{"compound": "manganese aluminium boride MAB phase", "system": "+2% uniaxial deformation along [001]", "method": "r²SCAN", "net magnetic moment [μB per atom]": 0.2}
{"compound": "Al3Ga3Mn2", "space_group": "No. 35", "method": "HSE06", "net magnetic moment [μB per atom]": 0.8}
{"compound": "MnNiO7V2", "space_group": "No. 5", "system": "-4.5% uniaxial deformation along [001]", "method": "r²SCAN+rVV10", "remark": "not the ground state", "net magnetic moment [μB per atom]": 0.6}
{"compound": "CCr3HfN3", "space_group": "No. 123", "method": "r²SCAN", "net magnetic moment [μB per atom]": 1.0}